Simulation summary

| Formula | Space group | Theory | Remark | Result |
|---|---|---|---|---|
| Li2MnCl5 | Cm | r2SCAN+U | - | hole effective mass at 7° from the normal to the ab plane 2.3 m0; hole effective mass m_h* at 7° from [100] 10 m0; m*_h,b 12 m0 |
| Mg2RhGa8 | P4/mmm | r²SCAN | metallic, and in good metals electrons carry most of the heat | bulk modulus divided by modulus of rigidity 3.55; longitudinal acoustic velocity 3.97 km s⁻¹; S-wave velocity V_S 1.80 km s⁻¹; average sound speed v_avg 2.02 km s⁻¹; θ_D 233 K; minimum lattice thermal conductivity κ_min 0.63 W/mK |
| CaIr₂Zn₃ | P6/mmm | r²SCAN | - | Re ε_r at 633 nm wavelength -8.0; ε_2 at 633 nm 14 |
| CaHf2N3 | Immm | r²SCAN | - | reflectivity (450 nm) 23 %; reflectivity (550 nm) 19 %; reflectivity (633 nm) 24 %; reflectivity (650 nm) 25 % |
| BaSr₂NbO₅ | Immm | r²SCAN | - | Curie–Weiss temperature 452 K |
| Hf₁₂Al₃Sn | P4/mmm | r²SCAN | - | 5p-projected electron count per Sn site in the occupied bands 3.0; centroid of the occupied Sn 5p PDOS (E_F = 0) -3.28 eV |
| La₄MgPt | F4̄3m | r²SCAN | - | d_NN(La–Pt) 2.98 angstrom; closest Mg–Mg contact distance 3.21 angstrom; d_NN(La–Mg) 3.54 angstrom |
| Ag₅Ga₂Sn | Immm | r²SCAN | - | EFG tensor eigenvalue V_zz for Ga 5.08 ×10²¹ V/m²; quadrupole asymmetry parameter for gallium 0.97; unsigned quadrupole coupling constant (QCC) of Ga 21.0 MHz; highest nuclear quadrupole resonance frequency of gallium 12.0 MHz; EFG tensor eigenvalue V_zz for Sn 1.10 ×10²¹ V/m²; quadrupole asymmetry parameter for tin 0.60 |